formula  space group  case  method  remark  result
Hf<sub>2</sub>Zr<sub>2</sub>Se<sub>5</sub>Te<sub>3</sub>  P3m1, #156  neutral Se vacancy (site 5 of 5), 36 atoms per supercell, pure elements as reference  optB88-vdW  doubtful: it includes the strain energy of another functional's geometry  formation energy E<sub>f</sub> 4.0 eV
(101)-oriented Ta<sub>4</sub>PtNi surface  P4/mcc, #124  thickness t = 7.8 Å  HSE06  doubtful: it includes the strain energy of another functional's geometry  E<sub>surf</sub> 2.8 J m⁻²
ZrCoPt2  I4/mmm  neutral Zr-on-Pt antisite, 36-atom cell  r2SCAN  -  average outward relaxation of the first-neighbor shell around the defect 0.031 Å; maximum displacement of a host atom from its unrelaxed position 0.137 Å
HfTaMn2  P4/mmm  (110) surface, 6.5 Å film  MACE-MPA-0 (machine-learned potential)  -  E<sub>surf</sub> 2.3 J m⁻²